First-principles data

PBEsol predicts that the (100) facet of Ag3PTe4 [Pmn2_1] (film thickness 17.3 Å) has a valence band maximum below the vacuum level of 4.57 eV. HSE06 gives the (001) surface of orthorhombic CsMnO4 [Pnma] (7.9 Å film) a valence band maximum below the vacuum level of 8.34 eV.